Computed values

When methoxytrimethylsilane adsorbed on a-SiO2 slab with 4.1 surface OH per nm² (in-plane cell area 1.45 nm²) is calculated with HSE06-D3(BJ)//r2SCAN+rVV10 (remark: not checked against measurements; one patch of a glass that a learned potential made; the slab has a lower form), the molecular adsorption energy (negative if bound) is -1.13 eV.